DFT results

AlB₂N₃ (C2/m, No. 12), at 1 GPa by revTPSS (remark: doubtful) => hole effective mass (harmonic mean over directions) 1.010 m0
ordered Cs₀.₅Rb₁.₅S (P4̄m2, No. 115) by LDA (VWN) => hole effective mass (harmonic mean over directions) 2.033 m0
ZrSn₂S₄Se₂ (Cm, No. 8), [010] axis strained uniaxially by +2.4% by rev-vdW-DF2 (remark: doubtful: the gap is so narrow that the bands may be inverted) => hole effective mass (harmonic mean over directions) 0.642 m0
YHCl₂ (P6₃/mmc, No. 194), [11̄00] axis strained uniaxially by +1% by r²SCAN+D3(BJ) => hole effective mass (harmonic mean over directions) 2.055 m0, elastic strain energy 0.650 meV per atom, uniaxial stress (tension positive) 1.057 GPa